ZnN₆ [C2, monoclinic], Bi atom occupying a Zn lattice site, site fraction 1/6 by r2SCAN+D3(BJ)-ATM → total spin moment ms of the cell 1 μ_B, maximum local spin moment 0.220 μ_B
ZrPtNi3Pd [R3m] by r2SCAN (remark: doubtful: the cell and its end members may not have kept one structure) → mixing energy relative to ZrPtNi₄ and ZrPtPd₄ in the F4̄3m structure 19.10 meV per atom
PtPdS₄ [P2₁/c, monoclinic], I atom occupying a S lattice site (next to 2 Pd and 1 S), 3.12% I substitution by rVV10 → calculated energy gap between occupied and unoccupied states 0.166 eV
MnAuCuAl(1 1 0) [F4̄3m, cubic], 4.3 Å thick layer by MACE-MPA-0 (machine-learned potential) → surface energy per unit area 1.11 J m⁻²
CaGaI₃(1 1 0) [C2/m, monoclinic], 19.4 Å thick layer by HSEsol → electron affinity χ 2.63 eV
Pt₄SSe₂Te₅ [P3m1, trigonal], neutral vacant Se site (site 2 of 2), 36-atom cell, μi = μi(pure element) by rVV10 → defect formation energy 1.68 eV
MgScZnIn [F-43m], Au substituting for Mg, 1 in 8 by r2SCAN → D(E) averaged from about 0.4 eV below to about 0.4 eV above EF 0.348 states/eV per atom
MgCdZnS₃(101̄0) [P6₃mc, hexagonal], 10.3 Å thick layer by PBEsol (remark: doubtful: the gap is so narrow that the bands may be crossed or inverted) → calculated bandgap energy 0.06 eV
TaV5N10 [Cm] by rMS-RPBEl (remark: doubtful) → orientationally averaged effective hole mass (harmonic average) 0.869 m_e
FeCoNi₆ [Fm3̄m, cubic] by GAM → D(E) averaged from about 0.4 eV below to about 0.4 eV above EF 1.157 states/eV per atom, spin polarization near the Fermi level -76.39 %, maximum local spin moment 3.123 μ_B
Mg₂PtGaO₆ [R3, rhombohedral] by HSEsol+SOC → D(E) averaged from about 0.4 eV below to about 0.4 eV above EF 0.257 states/eV per atom
ScCoNiGe2 [I-4m2], (100) surface, 5.7 Å film by HSE06 (remark: doubtful) → workfunction 4.10 eV
Sc₃NiAl₃Si₂, slab cut parallel to the (101̄0) plane, slab thickness of about 11 Å, indexed in the ordered cell, Sc atoms nearest the surface replaced with Ti by LDA → workfunction 4.11 eV
RhPdCuIn [F4̄3m, cubic] by PBEsol → enthalpy of formation -0.30 eV per atom
RaAg2SnSe4 [I222], neutral Se-on-Sn antisite, 32-atom cell, from the pure elements by HSE06 (remark: doubtful: it includes the strain energy of another functional's geometry) → defect formation energy 2.98 eV
Mg₂Hf₂Pt₃ [R3m, rhombohedral], neutral Hf antisite on the Mg site (13-fold site), 28-atom simulation cell by r2SCAN → average outward breathing displacement of the defect's nearest neighbours 0.014 Å, displacement d_max of the most displaced host atom 0.079 Å